Within GGA-PBEsol, a neutral In monovacancy (site 1 of 3) in a sheet of GaIn7Se8 (simulation box of 32 atoms) is found to have a calculated largest eigenvalue gap in the neighborhood of the Fermi level of 0.251 eV and a calculated gap between the highest occupied and lowest unoccupied levels of 0.000 eV.